Simulation summary

formula  space group  case  functional  remark  result
Ba₂Pd₃AuSn₄  No. 115  neutral gold-on-palladium antisite defect (AuPd) (4-fold site), 30-atom supercell, referenced to the pure elements  r2SCAN+D3(BJ)  -  formation energy 0.19 eV
Sc3ZrO6  P21/m  -  BEEF-vdW  -  density of states within about 0.4 eV of the Fermi level 0.109 states/eV per atom
Rb₃Mn₂Br₇  No. 139  neutral manganese monovacancy (VMn), supercell of 24 atoms  r2SCAN+rVV10  not the ground state  net spin moment of the cell 13 μB; largest spin moment on one atom 4.318 μB
SrLaAgSTe₂(010) surface  No. 63  film 7.2 angstroms in thickness  BEEF-vdW  -  ionization potential 4.45 eV
PtZn₃  No. 221  copper at the platinum position (CuPt), 1/8 substitution  DFT-r2SCAN  -  lattice constant a 3.813 Å; mean distance from the doped site to its 12 nearest neighbours 2.675 Å; change in volume per atom -0.616 %
Ni6GaAl5  Cmmm  (010) surface, 18.3 Å film  DFT (LDA)  -  density of states within about 0.2 eV of the Fermi level 0.453 states/eV per atom
HfTiS3Se  Cm  N substituting for S (site 6 of 6), 1 in 18  rVV10  -  substitution energy 1.05 eV
CuPd₆AuSn₄  No. 164  silver at the gold position (AgAu), 1/4 substitution  BEEF-vdW  -  density of states within about 0.4 eV of the Fermi level 0.359 states/eV per atom
MoCr₄Pt  No. 216  iron at the chromium position (FeCr), 1/16 substitution  DFT-PBEsol  -  density of states within about 0.4 eV of the Fermi level 0.925 states/eV per atom
SrTcO₃(100) surface  No. 12  film 6.1 angstroms in thickness  PBEsol+DMFT  -  largest lasting moment of a d shell in the paramagnet 0.019 μB; largest instantaneous moment of a d shell 1.689 μB
LiAgGa₂Se₄  No. 82  neutral selenium-on-silver antisite defect (SeAg), 32-atom supercell, referenced to the pure elements  DFT-HSE06  doubtful: it includes the strain energy of another functional's geometry  formation energy 2.29 eV
MnPtSeS₃  No. 6  -  rev-vdW-DF2  not the ground state; doubtful: it relaxed to a cell whose proportions differ from the given one's by over 8%  volume 18.5 Å³/atom
Al₈PAs₇  No. 146  -  DFT-r2SCAN  -  calculated widest gap near the Fermi level 0.852 eV; calculated gap between filled and empty levels 0.852 eV
SrSe₂  No. 15  -  DFT (LDA)  -  calculated band gap 0.51 eV
Lu₂Si₂O₇  No. 12  cadmium at the lutetium position (CdLu), 1/6 substitution  DFT-PBEsol  -  net spin moment of the cell 1 μB; largest spin moment on one atom 0.126 μB
Nb₂Sn₃(110) surface  No. 64  film 11.2 angstroms in thickness  DFT-HSE06  -  work function 4.45 eV
TaNbW6  Imm2  (010) surface, 4.5 Å film  DFT-r2SCAN  -  mean distance to the nearest neighbour 2.644 Å; distance between the film's outermost nuclei 2.607 Å; shortest distance between two atoms 2.574 Å
MoTaS₄  No. 187  antimony at the sulfur position (SbS) (next to 3 Mo), 1/16 substitution  r2SCAN+rVV10  -  lattice constant a 3.274 Å; lattice constant c 12.37 Å; mean distance from the doped site to its 3 nearest neighbours 2.768 Å; change in volume per atom 1.517 %
RbTl₂F₇(100) surface  No. 65  film 6.9 angstroms in thickness  DFT-r2SCAN  -  calculated smallest direct gap 3.211 eV
PdNi₄AlP  No. 123  germanium at the aluminum position (GeAl), 1/4 substitution  rVV10  -  density of states within about 0.4 eV of the Fermi level 0.353 states/eV per atom
γ-Ni(110) surface  -  film 3.7 angstroms in thickness  DFT-r2SCAN  -  magnetic moment 0.78 μB/atom
La₈GeTe₄S₃  No. 166  neutral tellurium self-interstitial (Teᵢ), supercell of 32 atoms  DFT-r2SCAN  -  largest shift of a host atom 2.632 Å
Mg₂LaPt(010) surface  No. 63  film 10.3 angstroms in thickness  DFT-r2SCAN  -  mean distance to the nearest neighbour 2.816 Å; distance between the film's outermost nuclei 9.186 Å; shortest distance between two atoms 2.761 Å
Cs₂GeP₂  No. 72  neutral phosphorus monovacancy (VP), supercell of 30 atoms  DFT-r2SCAN  -  calculated widest gap near the Fermi level 0.570 eV; calculated gap between filled and empty levels 0.570 eV